Within HSE06, an O vacancy with added N near the interface of amorphous Al2O3 on β-Ga2O3(-201) (d_int = 1.1 Å (in a-Al2O3, from interface #1)) (remark: one site in one model; a metastable level; this method missed its lab check) is found to have a defect transition energy (+2/+1) measured upward from the top of the β-Ga2O3 valence band of 2.11 eV and a defect transition energy (+1/0) measured upward from the top of the β-Ga2O3 valence band of 1.81 eV.